Simulation summary

We ran DFT (r2SCAN) on VNi6Pd (P4/mmm, tetragonal) and found that its real part of the relative permittivity at 633 nm is -19 and its imaginary part of the dielectric function at 633 nm is 34.
We ran DFT (r2SCAN) on Pd2Cu2Zn7 (Imm2) and found that its real part of the relative permittivity at 633 nm is -12 and its imaginary part of the dielectric function at 633 nm is 12.
When SrAg6In4 (P-6, hexagonal) is calculated with DFT (r2SCAN), the real part of the relative permittivity at 633 nm is -14 and the imaginary part of the dielectric function at 633 nm is 9.8.
When LaMn3Ge2 (P6_3/mmc, hexagonal) is calculated with DFT (r2SCAN), the real part of the relative permittivity at 633 nm is 4.1 and the imaginary part of the dielectric function at 633 nm is 14.
When Pd3PtSi2 (Pmc2_1, orthorhombic) is calculated with DFT (r2SCAN), the real part of the relative permittivity at 633 nm is 5.6 and the imaginary part of the dielectric function at 633 nm is 25.
We ran DFT (r2SCAN) on Ag9Zn2Sn (P4/mmm, tetragonal) and found that its real part of the relative permittivity at 633 nm is -21 and its imaginary part of the dielectric function at 633 nm is 6.9.
When Mg4Rh5Zn (P4/mmm, tetragonal) is calculated with DFT (r2SCAN), the real part of the relative permittivity at 633 nm is -4.4 and the imaginary part of the dielectric function at 633 nm is 9.7.
When Ta4WGeB2 (I4/mcm, tetragonal) is calculated with DFT (r2SCAN), the real part of the relative permittivity at 633 nm is 4.8 and the imaginary part of the dielectric function at 633 nm is 22.
When Sr2Rh4ZnAs3 (P-4m2, tetragonal) is calculated with DFT (r2SCAN), the real part of the relative permittivity at 633 nm is -0.47 and the imaginary part of the dielectric function at 633 nm is 15.
We ran DFT (r2SCAN) on HoIn3 (Pm-3m, cubic) and found that its real part of the relative permittivity at 633 nm is -15 and its imaginary part of the dielectric function at 633 nm is 33.
When CaScTe2 (R-3m, rhombohedral) is calculated with r2SCAN+rVV10, the real part of the relative permittivity at 633 nm is 3.4 and the imaginary part of the dielectric function at 633 nm is 2.6.
When YSc2GaC (P4/mmm, tetragonal) is calculated with DFT (r2SCAN), the real part of the relative permittivity at 633 nm is 16 and the imaginary part of the dielectric function at 633 nm is 19.
When CaAg2Zn3 (P6/mmm, hexagonal) is calculated with DFT (r2SCAN), the real part of the relative permittivity at 633 nm is -13 and the imaginary part of the dielectric function at 633 nm is 8.1.
When AcTl2O (P4/nmm, tetragonal) is calculated with r2SCAN+rVV10, the real part of the relative permittivity at 633 nm is -0.70 and the imaginary part of the dielectric function at 633 nm is 18.
When Pd2Pt9In (P4/mmm, tetragonal) is calculated with DFT (r2SCAN), the real part of the relative permittivity at 633 nm is -22 and the imaginary part of the dielectric function at 633 nm is 22.
We ran DFT (r2SCAN) on NiRh3B3 (R-3, rhombohedral) and found that its real part of the relative permittivity at 633 nm is 1.8 and its imaginary part of the dielectric function at 633 nm is 16.